HSE06 gives w-Al0.67Sc0.33N with 12.5% O on the anion sublattice and 4.17% compensating vacancies on the cation sublattice (zero stress, one Al30Sc16N42O6 special quasirandom structure (SQS)) (remark: not checked against measurements) a lattice constant a of 3.273 Å and a lattice constant c of 4.962 Å.